DFT results

r2SCAN predicts that V3Re3OsSi (R-3m) has a cell volume per atom of 13.5 Å³ per atom. r2SCAN predicts that hexagonal Y₃B₂ (yttrium boride) (No. 187) has a cell volume per atom of 20.1 Å³ per atom. PBE gives orthorhombic NaCu₄S₃ (sodium copper sulfide) (No. 63) a cell volume per atom of 17.5 Å³ per atom. r2SCAN gives TiNi3-type ThPd₃ a cell volume per atom of 18.5 Å³ per atom. r2SCAN gives orthorhombic Ni-Cu-Zn compound NiCuZn (No. 25) a cell volume per atom of 11.6 Å³ per atom. r2SCAN gives hexagonal LuRh₃B₂ (lutetium rhodium boride) (No. 191) a cell volume per atom of 12.9 Å³ per atom. r2SCAN predicts that orthorhombic Zr-Cd-Al compound Zr₃CdAl (No. 63) has a cell volume per atom of 21.9 Å³ per atom. r2SCAN+rVV10 gives chalcopyrite AuInTe₂ a cell volume per atom of 32.8 Å³ per atom. r2SCAN gives Na2TiMoO6 (R3) a cell volume per atom of 11.3 Å³ per atom. r2SCAN predicts that tetragonal Mg₃ZnTe₄ (magnesium zinc telluride) (No. 121) has a cell volume per atom of 32.5 Å³ per atom. r2SCAN gives EuCo6Ni6B6 (R-3m) a cell volume per atom of 9.9 Å³ per atom. r2SCAN predicts that hexagonal TiCrC₂ (titanium chromium carbide) (No. 194) has a cell volume per atom of 9.1 Å³ per atom. r2SCAN predicts that triclinic CsPHF₅ (No. 1) has a cell volume per atom of 15.8 Å³ per atom. r2SCAN predicts that orthorhombic Y-Co-Ru-Ga compound Y₂CoRuGa (No. 44) has a cell volume per atom of 19.5 Å³ per atom. PBEsol predicts that tetragonal Hf-Rh-Pd compound HfRh₂Pd (No. 123) has a cell volume per atom of 15.0 Å³ per atom. r2SCAN gives Cd2SiS4 (I-42m) a cell volume per atom of 24.8 Å³ per atom.